Calculated properties

Within WC, RhPtCu6 (P-6m2) is found to have a theoretical band gap of 0.00 eV.
SrCaHf2O6 (Cmmm) was studied in PBE+U (remark: doubtful), where its hole mass (harmonic mean over directions) equals 1.348 m_e.
Mg2Cd4Se3Te3 (P3m1) (at 3 gigapascals) was studied in PBEsol, where its lattice constant a equals 4.342 Å, its lattice constant c equals 21.25 Å, its density equals 5.350 g/cm³, its mean distance to the nearest neighbour equals 2.624 Å, its shortest distance from Te to its first shell of neighbours equals 2.692 Å and its longest distance from Te to its first shell of neighbours equals 2.769 Å.
Within PBE, LaAgOS (P4/nmm) is found to have a theoretical band gap of 1.33 eV.